## orthorhombic CoTa4C2 (space group Cmcm, #63)
a calculation of the electrons' pair interaction (RPA screening on LDA's bands, with Morel-Anderson retardation) results
effective Coulomb repulsion μ* at a phonon energy scale of 25 meV: 0.12

## rhombohedral PtBa2K2 (space group R-3m, #166)
a calculation of the electrons' pair interaction (RPA screening on LDA's bands, with Morel-Anderson retardation) results
effective Coulomb repulsion μ* at a phonon energy scale of 25 meV: 0.11

## rhombohedral Rh3Te8 (space group R-3, #148)
a calculation of the electrons' pair interaction (RPA screening on LDA's bands, with Morel-Anderson retardation) results
effective Coulomb repulsion μ* at a phonon energy scale of 25 meV: 0.11